diamond cubic silicon (Fd-3m), Cl_i defect, charge 0, spin 1/2, about C2 symmetry, nucleus: Si with 4 Si at 2.33 to 2.36 Å, 5.51 Å from the atom with the most spin, mean of 4 alike
functional: r2SCAN on HSE06 geometries
remark: the cell is far too small for this state; sensitive to the k-mesh; the isotropic part lacks core polarization
Si-29 contact hyperfine constant: -14.0 MHz
anisotropic ²⁹Si hyperfine constant b (A∥ = a + 2b): -0.51 MHz

4H-silicon carbide (P63mc), Ga_Si-C_i, 4H polytype, charge 0, spin 1/2, on the quasi-cubic site of Si, about Cs symmetry, nucleus: Si with 4 C at 1.79 to 1.86 Å, 1.79 Å from the atom with the most spin, mean of 2 alike
functional: r2SCAN on HSE06 geometries
remark: the isotropic part lacks core polarization
Si-29 contact hyperfine constant: -89.7 MHz
anisotropic ²⁹Si hyperfine constant b (A∥ = a + 2b): -11.3 MHz